## Ti2TaPd3 (Cmmm)
DFT-r2SCAN results
Ta quadrupolar coupling constant C_Q (absolute value): 191 MHz
highest nuclear quadrupole resonance frequency of tantalum: 37.8 MHz

## Na2CaMgSb2 (Pmc2_1)
r2SCAN+rVV10 results
Mg quadrupolar coupling constant C_Q (absolute value): 4.01 MHz
highest nuclear quadrupole resonance frequency of magnesium: 1.07 MHz

## BaSrMnSe3 (Pnma)
r2SCAN+rVV10 results
Sr quadrupolar coupling constant C_Q (absolute value): 18.6 MHz
highest nuclear quadrupole resonance frequency of strontium: 2.84 MHz
manganese electric field gradient (V_zz): -1.28 ×10²¹ V/m²
EFG asymmetry (Mn): 0.90
Mn quadrupolar coupling constant C_Q (absolute value): 10.2 MHz
highest nuclear quadrupole resonance frequency of manganese: 2.74 MHz

## CsCe2NiS5 (Immm)
DFT-r2SCAN results
Ni quadrupolar coupling constant C_Q (absolute value): 31.3 MHz
highest nuclear quadrupole resonance frequency of nickel: 15.7 MHz